First-principles data

With ωB97M-V//PBE0-D3(BJ), we obtain for the gas-phase reaction AuMe3(PH3) → AuMe3 + PH3 (remark: this method missed its lab check) a bond dissociation enthalpy, ΔH_298 of 115.5 kJ mol⁻¹, a G(products) − G(reactants) at 298 K and 1 bar of 71 kJ mol⁻¹, a G(products) − G(reactants) at 500 K and 1 bar of 40 kJ mol⁻¹ and a G(products) − G(reactants) at 700 K and 1 bar of 10 kJ mol⁻¹.
With DFT (r2SCAN), we obtain for interstitial N in monoclinic ZrO2 (P21/c) (charge -1, at a 3-fold site of O, C1 symmetry, local vibrational mode: the only one, mainly a stretch of O-N) (remark: the structure may be metastable in r2SCAN) a fractional contribution of the defect's nitrogen atom to the kinetic energy of the mode of 0.52 and a fraction of the mode's kinetic energy on one O atom 1.49 Å from the defect N atom of 0.46.
With HSE06 ΔSCF on r2SCAN+rVV10 geometries, we obtain for a surface Ga atom (bonded to 4 O, and to N of the adsorbate; 2.0 Å below the adsorbate-free surface's top heavy atom) beside intact adsorbed Sn(NMe2)4 on bare amorphous InGaZnO4 (coverage 0.86 per nm²) (remark: its lab check passed, but had no case like this; one small patch, and a learned potential made the glass; its calibration, in a metal, may not carry over) a Ga 2p3/2 binding energy (referenced to the vacuum level of the adsorbate-free surface, calibrated to one measured line) of 1123.33 eV.
With harmonic transition-state theory on RPBE//rev-vdW-DF2, we obtain for O-precovered Ru(0001) (5.9 × 10¹⁴ O cm⁻²): O₂* → 2 O* (1.02 nm² cell) (remark: any barrier to entering the layer is left out; no saddle, as the path falls straight to the products) a log10 of the reactive sticking coefficient at 300 °C, neglecting site blocking by the layer of 0.0.
Calculations on the band of the bend of CH bonded to two C and Ru (mixed with the C-C stretch of CH bonded to two C and Ru; the 3rd highest in wavenumber of 5 such; 2 modes per cell) at the reacting site after the step O-H* + RuCp2 → O-Ru(C5H5)* + CpH on Q³ α-cristobalite SiO₂(101) surface (4.9 SiOH nm⁻²) (1.6 nm² cell) with r2SCAN+rVV10 (remark: the product may have lower forms) yield a fraction of the band's vibrational character from the assigned motion of 80 %.
With PBEsol on HSE06 geometries, we obtain for a Si dangling bond (backed by two Si and one O) (charge +1; 1.0 Å into the Si0.75Ge0.25 from the interface; nearest its centre are Si at 0.0 Å, O at 1.6 Å and Si at 2.3 Å) in a stack of Si₀.₇₅Ge₀.₂₅(001)/SiO₂ heterostructure with the Si₀.₇₅Ge₀.₂₅ epitaxially strained to Si (remark: atoms' shifts narrowly missed their lab check; one small model of the interface; the alloy is an ordered stand-in) an initial-state Si 2p binding energy shift due to the defect, for a single atom 3.5 Å from the defect centre of 0.43 eV, an initial-state Si 2p binding energy shift due to the defect, for a single atom 3.6 Å from the defect centre of 0.50 eV, a change in Si 2p binding energy on introducing the defect (initial-state model, 2-atom average for the lower-valued of 2 kinds of site 3.8 Å from the defect centre) of 0.32 eV, a defect-induced Si 2p XPS binding energy shift in the initial-state approximation for the one atom of the higher-valued of 2 types located 3.8 Å from the center of the defect of 0.42 eV, an initial-state O 1s binding energy shift due to the defect, for a single atom 3.8 Å from the defect centre of 0.49 eV and a mean initial-state O 1s core-electron binding energy shift (ΔCEBE) induced by the defect on 2 atoms lying 3.9 Å from its centre of 0.32 eV.
Calculations on Rh_Ge in diamond-cubic Ge (net spin 1 μB at charge 0 and 0 μB at charge -1) with DD-r2SCAN (remark: such values missed their lab check) yield a 0 K emission peak width (FWHM) for capture of a VBM hole by the -1 charge state of 0.09 eV.
With r2SCAN+rVV10, we obtain for the band of the O-H stretch of hydrogen-bonded OH bonded to two Al (2 modes per cell) at the reacting site before the step O-H* + MoOCl4 → O-MoOCl3* + HCl on hydroxylated alpha-Al₂O₃ (0001) carrying 15.3 × 10¹⁴ bridging OH/cm² (1.4 nm² cell) (remark: such values missed their lab check in r2SCAN+rVV10; rough for a hydrogen-bonded group) a 0→1 transition wavenumber (Morse oscillator estimate) of 3374 cm⁻¹.
Calculations on S_O in m-HfO₂ (on the O site with 3 Hf neighbours at a mean 2.08 Å, net spin 0 μB at charge +8 and 1 μB at charge +7) with DFT (r2SCAN) (remark: it has rearranged away from the named sites; the same atoms are lower as another defect; one charge is never the lowest (negative U); an unsure charge correction) yield a mass-weighted displacement ΔQ between charge states +8 and +7 of 6.23 amu^½ Å and a largest atom displacement on changing charge state, +8/+7 of 0.68 Å.
Calculations on one impact of a neutral 25 eV Ar atom on dimerized Si(100) (2×1) with a single Br chemisorbed on every dimer atom (incident along the normal, aimed at a point 0.1 Å from the highest atom, which is Br, on a line that passes 0.10 Å from Br 2.1 Å above the top and 0.70 Å from Si at the top, slab at 0 K, depths below the host's highest atom, negative above it) with r2SCAN molecular dynamics (remark: one trajectory, not a mean) yield an E_k(projectile) at t = 1.2 fs of 25.01 eV, an E_k(projectile) at t = 7.1 fs of 24.98 eV, an E_k(projectile) at t = 13 fs of 24.33 eV, an E_k(projectile) at t = 19.2 fs of 19.43 eV, an E_k(projectile) at t = 26.8 fs of 1.68 eV and an E_k(projectile) at t = 33.9 fs of 2.35 eV.
Calculations on Ca₂Ni₁₂As₇ (P-6, No. 174) (r2SCAN structure) with PBEsol + Boltzmann transport with a constant mean free path (remark: the same calculation in r2SCAN missed its lab check; the mean Hall coefficient's sign depends on the scattering that is assumed; so anisotropic that a polycrystal's value can lie far from the mean) yield a weak-field ordinary Hall coefficient at 295 K with the magnetic field along the a axis of 0.214 ×10⁻¹⁰ m³/C, an initial slope dρ_H/dB of the ordinary Hall resistivity at 295 K for B ∥ c (negative if electron-like) of -1.73 ×10⁻¹⁰ m³/C and a direction-averaged ordinary low-field Hall coefficient R_H at 295 K (negative for electrons) of -0.435 ×10⁻¹⁰ m³/C.
With scalar-relativistic MP2, we obtain for an isolated pair of neutral Cu and Ba atoms (lowest electronic state found, head-on collision, by centre-of-mass energy) (remark: not checked against measurements; less sure, as one determinant describes the pair poorly) a turning-point distance for a collision energy of 3 eV of 1.869 Å, a turning-point distance for a collision energy of 10 eV of 1.626 Å, a turning-point distance for a collision energy of 30 eV of 1.377 Å and a turning-point distance for a collision energy of 100 eV of 1.102 Å.
Calculations on the reaction CH3CH2OH* → CH3CHOH* + H* on Rh(111) with optB88-vdW//rev-vdW-DF2 (remark: not checked against measurements) yield a surface reaction energy ΔE, each adsorbate in its own cell of -0.05 eV.
Calculations on the gas-phase dissociative ionization e⁻ + SnOF2 → SnOF + F⁺ + 2 e⁻ with CCSD(T)//ωB97X-D3(BJ) (remark: not checked against measurements) yield a thermodynamic energy threshold E_thr at 0 K of 21.20 eV.
With optB88-vdW//rev-vdW-DF2, we obtain for the reaction Ir(EtCp)(cod)* → Ir(cyclo[C(CHCH3)CHCHCHCH])(cod)* + H* on Ir(111) precovered with 1.2 (EtCp) per nm² (1.61 nm² cell, cod: 1,5-cyclooctadiene) (remark: the same calculation in rev-vdW-DF2 missed its lab check on clean surfaces' barriers; the barrier may be too high, as the path starts above the reactants' lowest state) an energy barrier for the surface reaction from the adsorbed initial state of 1.15 eV.
With optB88-vdW//rev-vdW-DF2, we obtain for the elementary step *MoCl → *Mo + *Cl on Mo(321) (remark: this method puts whole depositions too far uphill) a surface reaction energy ΔE, each adsorbate in its own cell of -0.10 eV.